First-principles data

The reaction Si-CH3 + H2 → Si-H + CH4 of one molecule with one Si-CH3 bond in organosilicate glass (SiCOH) with two methyl groups to three Si (modelled as Si27C18O45H54) (at one 1.84 Å bond picked for a low product, with the attacked Si bonded to 3 O and 1 C, and the leaving C to 3 H and 1 Si at angles of 107°, 112° and 113° to the bond, before the molecule comes) was studied in r²SCAN+rVV10 (remark: the glass is a bond-switching model), where its Bader atomic charge Q of the attacked silicon centre equals 3.15 e and its net atomic charge of the leaving C from Bader analysis equals -0.76 e.